- liberite (Li₂BeSiO₄), (011) slab, terminated by half a plane of Li over LiO and, on the other side, terminated by half a plane of Li over O: r²SCAN average surface formation energy 1.00 J/m2, energy of occupied surface states above the valence band maximum 0.47 eV, unoccupied surface-state position below the conduction band edge 1.21 eV, average of the principal surface stresses (mean of both faces, tension positive) -0.4 N/m
- tetragonal Zn₂SeS (P4̄m2, tetragonal), F_Se center, under the most favorable growth conditions for the defect: r²SCAN with HSE06 band edges midgap formation energy 0.92 eV
- MAX-phase V₂GaC, (101̄1) slab, terminated by half a plane of C over Ga: r²SCAN WF 4.5 eV
- AlAs, Si_Al-Hᵢ associate: HSE06 magnetic moment (q = +2) 0 μB, magnetic moment (q = 0) 0 μB